[revPBE] InGaAl2O6 (space group R3), neutral In vacancy, 40-atom cell: net spin magnetisation per cell = 3 Bohr magnetons, maximum atom-resolved spin moment = 0.462 Bohr magnetons
[DFT (PBEsol)] KAlF4 (space group P4/mbm), neutral K vacancy, 24-atom cell: net spin magnetisation per cell = 1 Bohr magnetons, maximum atom-resolved spin moment = 0.064 Bohr magnetons